Calculated properties

BeCsI3 (space group C2/m) was studied in r²SCAN+rVV10 shifted to the HSE06 gap, where its direct absorption onset at α = 1 μm⁻¹ equals 5.35 eV, its theoretical optical absorption onset relative to E_g equals 0.23 eV, its direct absorption onset at α = 10 μm⁻¹ equals 5.51 eV, its direct-transition absorption coefficient α(589 nm) equals 0.00 per μm and its photovoltaic efficiency limit of a 0.5 μm film from direct optical transitions equals 0.0 %. Within r²SCAN+U shifted to the HSE06 gap, NiBiB3O7 (space group Aem2) is found to have a direct absorption onset at α = 1 μm⁻¹ of 4.28 eV, a theoretical optical absorption onset relative to E_g of 0.19 eV, a direct absorption onset at α = 10 μm⁻¹ of 5.38 eV, a direct-transition absorption coefficient α(589 nm) of 0.00 per μm and a photovoltaic efficiency limit of a 0.5 μm film from direct optical transitions of 0.0 %.